Simulation summary

1. amorphous In-Zn oxide (In:Zn = 1:1), O atom (bonded to 2 In and 1 Zn; to 2 In and 2 Zn without the defect; 3.95 Å from the defect) at interstitial H (charge -1; as a hydroxyl; nearest metals In at 2.6 Å, In at 2.7 Å, In at 2.7 Å, Zn at 2.9 Å and Zn at 3.1 Å): DFT (r2SCAN) (remark: not checked against measurements; a learned potential made the glass; metals trap two of the electrons, and in HSE06 such forms are almost never as stable as charge +1; includes a lasting rearrangement of the glass; without the cell's charged background, about 0.2 eV higher per unit of positive charge; with the core hole its sign may differ) O 1s BE shift (initial state only) vs. mean O BE of the defect-free film 0.19 eV, initial-state chemical shift of the O 1s XPS binding energy from the same atom's defect-free value -0.14 eV